Simulation summary

Q: What does PBEsol on rescaled r2SCAN geometries give for a freestanding 0.77-nm-thick (100)-oriented thin film of iridium (Fm-3m) (4 atomic planes, ordered array of 6.7 H adatoms per nm² on the upper surface) (remark: this method missed its lab check on elements' work functions)?
A: The WF (avg. of top and bottom faces) is 5.68 eV.

Task: estimate the transition-state theory on HSE06-D3(BJ)//r2SCAN+rVV10 result for Mo(CO)6 adsorbed on a full inhibitor layer of butylphosphonic acid (bound by BuPO3H2 + OH* → PC4H10O3* + H2O; 3.4 per nm²) on amorphous SiO2 surface with an OH density of 4.1 nm⁻² (lateral cell area: 1.45 nm²) (remark: not checked against measurements; one patch of a glass that a learned potential made; the slab has a lower form; with estimated vibrations).
Answer: Arrhenius Ea for molecular desorption at 250 °C 0.60 eV, 150 °C rate constant for desorption as the intact molecule, as log10(k/s⁻¹) 9.3, 250 °C rate constant for desorption as the intact molecule, as log10(k/s⁻¹) 10.7 and 350 °C rate constant for desorption as the intact molecule, as log10(k/s⁻¹) 11.6

Q: What does ωB97X-D3(BJ) give for the transition state of the gas-phase silylation InCl3 + SiH4 → In(SiH3)Cl2 + HCl (singlet path)?
A: The length of the breaking In–Cl bond is 2.55 Å, the breaking-bond In-Cl MBO is 0.54, the length of the breaking H–Si bond is 1.91 Å, the breaking-bond H-Si MBO is 0.31, the bond-forming In···Si distance is 2.70 Å and the Mayer bond order (MBO) of the In–Si bond being formed is 0.58.

Q: What does transition-state theory on r2SCAN+rVV10 give for the reaction Hf(NMe2)4 → HfC8H24N4(H)* (in which the surface's O-H bond parts, with what it took from the surface in brackets; Hf(NMe2)4 = tetrakis(dimethylamido)hafnium) at a full inhibitor layer of 2,2,6,6-tetramethyl-3,5-heptanedione (enol) (bound by Hthd + OH* → C11H19O2* + H2O; 1.7 per nm²) on amorphous HfO2 with 6.7 OH per nm² (1.19 nm² cell, gas at 10 Pa) (remark: not checked against measurements; one patch of a glass that a learned potential made; the product can fall back, so it assumes a further step that takes 1 s; with estimated vibrations)?
A: The common logarithm of the net per-site reaction rate in s⁻¹ at 150 °C, competition from other reactions ignored is -16.9, the common logarithm of the net per-site reaction rate in s⁻¹ at 250 °C, competition from other reactions ignored is -17.0 and the common logarithm of the net per-site reaction rate in s⁻¹ at 350 °C, competition from other reactions ignored is -17.6.

Q: What does optB88-vdW//rev-vdW-DF2 give for the reaction CNH2* → NH2* + C* on N/Ti-terminated TiN(100) (remark: the same calculation in rev-vdW-DF2 missed its lab check)?
A: The energy barrier for the surface reaction from the adsorbed initial state is 0.62 eV.

Task: estimate the transition-state theory on HSE06-D3(BJ)//r2SCAN+rVV10 result for the reaction [C2H3O2]* + Mo(MeCp)(CO)2(NO) → [C2H3O2]Mo(MeCp)(CO)(NO)* + CO (Mo(MeCp)(CO)2(NO) = dicarbonyl(methylcyclopentadienyl)(nitrosyl)molybdenum) at a full inhibitor layer of acetic acid (bound by AcOH + OH* → C2H3O2* + H2O; 5.4 per nm²) on amorphous Al2O3 surface with an OH density of 7.2 nm⁻² (cell footprint 1.11 nm², gas pressure set to 10 Pa) (remark: not checked against measurements; from a constrained structure, not a true saddle; one patch of a glass that a learned potential made; the reference layer relaxed to a lower form; the slab has a lower form; with estimated vibrations).
Answer: kB T² d ln k/dT for the reaction from the adsorbed state at 250 °C 1.65 eV, log10 of the forward rate constant from the adsorbed state (s⁻¹) at 250 °C -4.1, log kb (base 10, backward reaction, s⁻¹) at 250 °C 8.9 and lg of the reactive collision probability at the surface at 250 °C -16.9

Q: What does ωB97M-V//ωB97X-D3(BJ) give for the SbO + F⁺ + 2e⁻ channel in the electron ionization of gas-phase SbOF (remark: not checked against measurements)?
A: The thermochemical threshold at 0 K is 22.09 eV.

Q: What does CCSD(T)//ωB97X-D3(BJ) give for the reaction HfBr2(g) + e⁻ → HfBr⁺(g) + Br⁻(g) + e⁻ (remark: not checked against measurements)?
A: The thermochemical threshold at 0 K is 8.25 eV.